formula & symmetry & system & method & cell volume per atom [Å^3/atom] \\
\hline
Mg3ZnCd & Imm2 & at 0.5 GPa & PBEsol & 20.4 \\
cubic AgAuMg2 & Fm-3m, no. 225 & initially I4/mmm & OFR2 & 17.2 \\
Ti3Ir2CoAl3 & P-62m & - & HISS & 14.5 \\
hexagonal AlNb3C2 & P63/mmc, no. 194 & - & r2SCAN & 13.4 \\